formula  space group  theory  density [g/cm³]  energy above competing phases [meV/atom]  cohesive energy [eV/atom]  states at Fermi level [per eV per atom]
monoclinic H₂TaV  P2/m, No. 10  DFT-r2SCAN  10.67  53  4.53  0.28